Computed values

According to r2SCAN ΔSCF, an O atom (of a hydroxyl; neighbours Ga at 1.86 Å (which has 4 O), Ga at 1.91 Å (4 O); H at 1.046 Å; 1.05 Å from the defect) at an O vacancy holding two H (charge +2; as one H on metal and a hydroxyl; the missing O was bonded to 1 In, 1 Ga and 1 Zn; nearest metals Zn at 1.9 Å, Ga at 2.0 Å, In at 2.5 Å, Ga at 2.7 Å and Ga at 3.1 Å) in InGaZnO4 in the amorphous state (remark: a learned potential made the glass; without the cell's charged background, about 0.2 eV higher per unit of positive charge) has an O 1s chemical shift in binding energy, referenced to the average of all O sites in the defect-free film of 1.89 eV.